DFT results

Crystal	Symmetry	Theory	Density [g/cm³]	E_hull (compound itself excluded from the hull) [meV/atom]	E_coh [eV/atom]
CaSnTeO6	P312	DFT (r2SCAN)	5.25	-16	4.69
orthorhombic CuS3TiTl	Cmcm, #63	r²SCAN+rVV10	5.83	6	4.44